Calculated properties

PET-MAD predicts that the (111) surface of γ′-Ni3Al in Pm-3m has an E_ads(H2O, molecular) (MLIP energies and geometries) of -0.39 eV.
r2SCAN+rVV10 with HSE06 band edges predicts that Au(110)/1L WSi2N4 (remark: this method failed a lab check: a barrier's change between two contacts, against spectra) has a Schottky barrier Φn of 1.30 eV and a Schottky barrier Φp of 1.39 eV.
r2SCAN+rVV10 gives Pb2ZrTiO6(110) (I4mm) [perovskite (100)] with a Bi2Al4O9(001) (Pbam) overlayer a work of separation of 1.01 J/m^2, a shortest interfacial contact distance of 2.11 angstrom and an interface dipole Δ of -0.0631 eV.
r2SCAN+rVV10 with HSE06 band edges predicts that the Ti(0001) (P63/mmc)/PbSb2O6(10-11) (P-31m) interface (remark: this method failed a lab check: a barrier's change between two metals on one substrate) has a Schottky barrier Φn of 0.454 eV and a Schottky barrier Φp of 2.76 eV.
r2SCAN+rVV10 with HSE06 band edges gives Pnma Sb2Se3(100) on Pnma Sb2S3(100) an Ev(Sb2Se3) - Ev(Sb2S3) of 0.245 eV and an Ec(Sb2Se3) - Ec(Sb2S3) of -0.199 eV.
r2SCAN+rVV10 gives P4/nmm CaHBr(001) on Cmc21 Bi2SiO5(100) a shortest interfacial contact distance of 3.13 angstrom and an interface dipole Δ of -0.417 eV.
r2SCAN+rVV10 gives CaCrO4(110) (I41/amd) with a W5Si3(100) (I4/mcm) overlayer (remark: this method failed a lab check: work of separation) a work of separation of 1.29 J/m^2.
r2SCAN+rVV10 with HSE06 band edges predicts that ZnSe(100) (F-43m) deposited on BaMg2Sb2(0001) (P-3m1) has an Ev(ZnSe) - Ev(BaMg2Sb2) of -1.06 eV and an Ec(ZnSe) - Ec(BaMg2Sb2) of 0.111 eV.
r2SCAN gives Ho4Pt9Al24 in P-1 a G-modulus of 87 GPa and a Young's modulus of elasticity of 216 GPa.
r2SCAN+rVV10 with HSE06 band edges gives the Al(111) (Fm-3m)/ZnTe(110) (F-43m) interface (remark: this method failed a lab check: a barrier's change between two metals on one substrate) a Schottky barrier Φn of 1.12 eV and a Schottky barrier Φp of 0.917 eV.
r2SCAN+rVV10 with HSE06 band edges gives the HoRh(110) (Pm-3m)/KI(100) (Fm-3m) interface (remark: this method failed a lab check: a barrier's change between two metals on one substrate; 4f levels left out) a Schottky barrier Φn of 1.30 eV and a Schottky barrier Φp of 3.41 eV.
r2SCAN+rVV10 with HSE06 band edges predicts that the YSb(100) (Fm-3m)/AlSb(100) (F-43m) interface (remark: this method failed a lab check: a barrier's change between two metals on one substrate) has a Schottky barrier Φn of 1.47 eV and a Schottky barrier Φp of 0.0838 eV.
r2SCAN+rVV10 with HSE06 band edges predicts that ScN(100) (Fm-3m) deposited on Sc2Si2O7(010) (C2/m) has an Ev(ScN) - Ev(Sc2Si2O7) of 3.42 eV and an Ec(ScN) - Ec(Sc2Si2O7) of -2.05 eV.
r2SCAN+rVV10 predicts that ZnGa2O4(100) (Fd-3m) with a Co2FeAl(100) (Fm-3m) overlayer has a shortest interfacial contact distance of 1.75 angstrom and an interface dipole Δ of -1.93 eV.
r2SCAN+rVV10 with HSE06 band edges predicts that Fm-3m Rb2Te(111) on I4/mmm SrO2(001) has an Ev(Rb2Te) - Ev(SrO2) of 1.89 eV and an Ec(Rb2Te) - Ec(SrO2) of -0.289 eV.
r2SCAN+rVV10 with HSE06 band edges predicts that BeF2(10-10) (P3121) deposited on InBO3(10-11) (R-3c), fit 2 has an Ev(BeF2) - Ev(InBO3) of -2.76 eV and an Ec(BeF2) - Ec(InBO3) of 3.55 eV.